{"formula": "trigonal S6 Se1 Sn4 Te1", "sg": "P3m1", "case": "neutral Se_Sn (site 4 of 4), 36-atom cell, from the pure elements", "xc": "HSE06+D3(BJ)", "remark": "doubtful: it includes the strain energy of another functional's geometry", "formation enthalpy [eV]": 2.92}
{"formula": "V5P3N", "sg": "P63/mcm", "case": "neutral O interstitial, 36-atom cell, from the pure elements", "xc": "LDA", "remark": "doubtful: it includes the strain energy of another functional's geometry", "formation enthalpy [eV]": 1.26}
{"formula": "tetragonal Al9 Hf2 Sc1", "sg": "P4/mmm", "case": "neutral Bᵢ, 24-atom cell, from the pure elements", "xc": "PBEsol", "formation enthalpy [eV]": 1.35}
{"formula": "monoclinic Hf1 O8 Ti1 Zr2", "sg": "C2/m", "case": "neutral Hf_Zr, 36-atom cell, from the pure elements", "xc": "r2SCAN", "remark": "doubtful: two programs disagree under PBEsol", "formation enthalpy [eV]": -0.25}
{"formula": "cubic Ba1 Co1 H6 K1", "sg": "F4̄3m", "case": "neutral V_K, 36-atom cell, from the pure elements", "xc": "r2SCAN+rVV10", "formation enthalpy [eV]": 3.59}
{"formula": "cubic Al1 Pd1 Ti1 Zn1", "sg": "F4̄3m", "case": "neutral Pd_Zn, 32-atom cell, from the pure elements", "xc": "SCAN+rVV10", "remark": "doubtful: it includes the strain energy of another functional's geometry", "formation enthalpy [eV]": -1.35}
{"formula": "Ag12CuIn3", "sg": "P4/mmm", "case": "neutral In vacancy (site 1 of 2), 32-atom cell, from the pure elements", "xc": "PBEsol", "remark": "doubtful", "formation enthalpy [eV]": 1.10}
{"formula": "monoclinic F2 O9 Pb2 Ti4", "sg": "C2/m", "case": "neutral V_F, 34-atom cell, from the pure elements", "xc": "OFR2", "remark": "doubtful: it includes the strain energy of another functional's geometry", "formation enthalpy [eV]": 4.87}
{"formula": "monoclinic Au4 In3 Sb2 Sn3", "sg": "Cm", "case": "neutral V_Au (next to 5 In and 3 Sb), 36-atom cell, from the pure elements", "xc": "r2SCAN", "formation enthalpy [eV]": 0.82}
{"formula": "rhombohedral Ca8 Pd6 Sr1", "sg": "R3̄", "case": "neutral Srᵢ, 30-atom cell, from the pure elements", "xc": "PBEsol", "formation enthalpy [eV]": 0.35}
{"formula": "tetragonal Co2 Zn1 Zr1", "sg": "P4/mmm", "case": "neutral Zr_Zn, 32-atom cell, from the pure elements", "xc": "r2SCAN+rVV10", "remark": "doubtful: it includes the strain energy of another functional's geometry", "formation enthalpy [eV]": 0.25}
{"formula": "orthorhombic Ge3 Mo1 Si1 W1", "sg": "Amm2", "case": "neutral W_Mo, 36-atom cell, from the pure elements", "xc": "r2SCAN+SOC", "remark": "doubtful: it includes the strain energy of another functional's geometry", "formation enthalpy [eV]": 0.69}
{"formula": "Nb4Ru5Zn", "sg": "P4/mmm", "case": "neutral Nb-on-Ru antisite (next to 8 Nb and 6 Ru), 40-atom cell, from the pure elements", "xc": "PBEsol", "remark": "doubtful: the cell isn't fully relaxed", "formation enthalpy [eV]": -0.37}
{"formula": "rhombohedral La2 Ru1 Si1", "sg": "R3m", "case": "neutral Ruᵢ, 28-atom cell, from the pure elements", "xc": "PBEsol", "formation enthalpy [eV]": -0.10}
{"formula": "tetragonal Co1 Mn1 V6", "sg": "P4/mmm", "case": "neutral Mn_Co, 32-atom cell, from the pure elements", "xc": "PET-OMat-S (machine-learned potential)", "formation enthalpy [eV]": -0.18}
{"formula": "monoclinic As2 Ga6 P3 Sb1", "sg": "Pm", "case": "neutral Fᵢ, 24-atom cell, from the pure elements", "xc": "r2SCAN", "formation enthalpy [eV]": -1.76}